DFT results

Crystal & Case & Method & Remark & per-cell infrared absorption intensity for light polarized normal to the surface [km/mol] \\
\hline
α-cristobalite SiO$_2$(101) surface with 4.9 single silanol groups per nm² & band of the umbrella of CH3 bonded to Si (3 modes per cell) at the reacting site before the step O-SiMe3* + AlCl3 → O-AlCl2* + SiMe3Cl (earlier: SiMe3(NMe2) binds at O-H and loses NMe2 as HNMe2), in-plane cell area of 1.6 nm² & r2SCAN+rVV10 & not checked against measurements & 20 \\